DFT results

r²SCAN+rVV10//rev-vdW-DF2 predicts that SiHCl3(ads) → SiCl3(ads) + H(ads) on the Ni(111) surface (remark: not checked against measurements) has a ΔE of reaction with adsorbates at infinite separation of -1.58 eV.
rev-vdW-DF2 predicts that C6* (chain) → CCCC* + C2* on Mo(321) (chain-C6: a chain of bare carbon atoms) (remark: not checked against measurements) has a ΔE of reaction with adsorbates at infinite separation of -0.60 eV.
rev-vdW-DF2 predicts that CC(O)O* → CO2* + C* on Cu(111) (remark: not checked against measurements) has a ΔE of reaction with adsorbates at infinite separation of 0.43 eV.
optB88-vdW//rev-vdW-DF2 gives the reaction RuCl2(CO)3* + Si(CH3)3* → RuCl(CO)3* + SiCl(CH3)3* on Ru(0001) (remark: this method puts whole depositions too far uphill) a ΔE of reaction with adsorbates at infinite separation of 0.19 eV.
r²SCAN+rVV10//rev-vdW-DF2 gives RhCl(PF3)2(ad) + SiH3(ad) → Rh(PF3)2(ad) + SiH3Cl(ad) on RhSi(011) (MnP prototype, Si termination, b < a < c) (remark: this method puts whole depositions too far uphill) a ΔE of reaction with adsorbates at infinite separation of 0.65 eV.
HSE06-D3(BJ)//r²SCAN+rVV10 gives the reaction nPrCOOH → C4H7O2* + H* (by O-H scission; nPrCOOH = butanoic acid) on amorphous Al2O3 with 7.2 OH per 100 Å² of surface (simulation cell cross-section 1.11 nm²) (remark: not checked against measurements; one patch of a glass that a learned potential made; the slab has a lower form) a ΔE_rxn (separated reactants → adsorbed products, surface annealed) of -1.48 eV.
HSE06-D3(BJ)//r²SCAN+rVV10 gives the ligand transfer F* + Al(C2H5)3 → C2H5* + AlF(C2H5)2, which hands C2H5 to a top Zn atom (originally bonded to 4 F and 1 O) on fluorinated w-ZnO(10-10) (11.9 F/nm²) (1.34 nm^2 surface supercell) (remark: not checked against measurements; the surface is metastable, as it has a lower form) an energy change of reaction, separated reactants to products after desorption of -0.50 eV.
r²SCAN+rVV10//rev-vdW-DF2 predicts that splitting of chemisorbed CH3N(CH2)CCH2 into adsorbed CH2CN(CH2)CH2 and a hydrogen adatom on Si-terminated NiSi2(111) (remark: not checked against measurements) has a ΔE of reaction with adsorbates at infinite separation of 0.11 eV.
optB88-vdW//rev-vdW-DF2 gives Al(C2H5)2Cl* → Al(C2H5)Cl* + C2H5* on Al/Ir-terminated IrAl(110) (remark: this method puts whole depositions too far uphill) a ΔE of reaction with adsorbates at infinite separation of -0.30 eV.
rev-vdW-DF2 gives Al–Me-amd bond scission in Al(Me-amd)(CH3)2* to Al(CH3)2* + Me-amd* on the Al/Co-terminated CoAl(110) slab (Me-amd: N,N'-dimethylacetamidinate) (remark: this method puts whole depositions too far uphill; a bond is so stretched that an adsorbate may be little more than its pieces) a ΔE of reaction with adsorbates at infinite separation of 0.14 eV.
rev-vdW-DF2 gives CH3C(CH)NCHCHNC(CH)CH3* → CH3C(CH)NCHCHN* + CH3CCH* on Al/Ni-terminated NiAl(110) (remark: not checked against measurements) a ΔE of reaction with adsorbates at infinite separation of -0.29 eV.
rev-vdW-DF2 gives the surface reaction Al(C2H5)2(CH3)_ads → Al(C2H5)2_ads + CH3_ads on Al3Ta(110), Al termination (remark: this method puts whole depositions too far uphill) a ΔE of reaction with adsorbates at infinite separation of 0.19 eV.
RPBE//rev-vdW-DF2 gives the dissociation step *SiF3CH3 → *CH3 + *SiF3 on the (110) facet of W (remark: not checked against measurements) a ΔE of reaction with adsorbates at infinite separation of -0.60 eV.
rev-vdW-DF2 gives the dissociation of MoF6* into MoF5* and F* on the Si-terminated (112) surface of tetragonal MoSi2 precovered with 9.7 F atoms/nm² (cell cross-section 1.24 nm^2) (remark: this method puts whole depositions too far uphill; the surface itself rearranges; the layer rearranges into a higher form than its reference, and a lower one may exist; an adsorbed state may be short-lived; it may split as it lands; may include a further rebuilding of the surface) a ΔE of reaction with adsorbates at infinite separation of 0.14 eV.
RPBE//r²SCAN+rVV10 gives the etch step *ZrF5 + *O + HF(g) + H2O(g) → *ZrF5-F + *O-H + H2O(g) (HF splitting its H-F bond over ZrF5 and O, with H2O as the proton's relay) on F-terminated m-ZrO2(-111) (18.0 F nm⁻²) (1.33 nm^2 surface supercell) (remark: not checked against measurements; other bonds change too; the product is barely a minimum; the product isn't quite the equation's; the surface is metastable, as it has a lower form) a reaction energy from the separated reactants to the adsorbed products, before desorption of 0.86 eV and a desorption energy (E_des) of the gas-phase product of -0.03 eV.
rev-vdW-DF2 predicts that Ti(NH)I2* → TiI2* + NH* on N/Ti-terminated TiN(100) (remark: this method puts whole depositions too far uphill) has a ΔE of reaction with adsorbates at infinite separation of 2.11 eV.
rev-vdW-DF2//r²SCAN+rVV10 predicts that the reaction O-[C3H9Si]* + Mo(NtBu)2(NMe2)2 → O-Mo(NtBu)2(NMe2)* + [C3H9Si]NMe2 (Mo(NtBu)2(NMe2)2 = bis(tert-butylimido)bis(dimethylamido)molybdenum) at a full inhibitor layer of (dimethylamino)trimethylsilane (bound by SiMe3(NMe2) + H* → SiC3H9* + C2H7N; 2.8 per nm²) on amorphous SiO2 with 4.1 OH per 100 Å² of surface (simulation cell cross-section 1.45 nm²) (remark: not checked against measurements; one patch of a glass that a learned potential made; the slab has a lower form) has a reaction energy to the adsorbed products, relative to the separated reactants of 1.50 eV and a ΔEr for non-interacting reactants going to non-interacting products of 0.16 eV.
rev-vdW-DF2 gives CH3OH* → CH2OH* + H* on Ir(111) precovered with 3.9 F/nm² (cell cross-section 1.03 nm^2) (remark: not checked against measurements) a ΔE of reaction with adsorbates at infinite separation of -0.03 eV.
optB88-vdW//r²SCAN+rVV10 gives the reaction HfCl4 → HfCl3* + Cl* at a full inhibitor layer of benzenethiol (bound by PhSH + OH* → C6H5S* + H2O; 4.2 per nm²), less one molecule per cell, on amorphous HfO2 with 6.7 OH per 100 Å² of surface (simulation cell cross-section 1.19 nm²) (remark: not checked against measurements; one patch of a glass that a learned potential made) a reaction energy to the adsorbed products, relative to the separated reactants of -0.53 eV.
rev-vdW-DF2 predicts that the reaction CH2CO* → CH2C* + O* on Co(0001) (remark: not checked against measurements) has a ΔE of reaction with adsorbates at infinite separation of -0.74 eV.
rev-vdW-DF2 predicts that the reaction Rh(MeCp)(chd)* → Rh(cyclo[C(CH2)CHCHCHCH])(chd)* + H* on Rh(211) (chd: 1,3-cyclohexadiene) (remark: this method puts whole depositions too far uphill; a bond is so stretched that an adsorbate may be little more than its pieces) has a ΔE of reaction with adsorbates at infinite separation of -1.61 eV.
RPBE//rev-vdW-DF2 predicts that CHOH_ads → HCO_ads + H_ads on silicon-terminated tetragonal WSi2(112) (remark: not checked against measurements; the surface itself rearranges) has a ΔE of reaction with adsorbates at infinite separation of -0.55 eV.
rev-vdW-DF2 gives the decomposition of chemisorbed or physisorbed CH3CH(CH2)CH3 to surface-bound CH3C(CH2)CH3 and H on Al/Sc-terminated Al3Sc(111) (remark: not checked against measurements) a ΔE of reaction with adsorbates at infinite separation of 0.19 eV.
rev-vdW-DF2 predicts that CHCCH dissociation into CHC and CH on the Si-terminated (011) surface of PtSi (lattice axes b < a < c) (remark: not checked against measurements; the surface itself rearranges) has a ΔE of reaction with adsorbates at infinite separation of 1.72 eV.